When Fe10Al6B (iron aluminum boride) in #162 is calculated with r²SCAN, the V/N is 12.2 Å3/atom.

When Sc4NiBi2 in I4/mcm is calculated with r²SCAN, the V/N is 23.6 Å3/atom.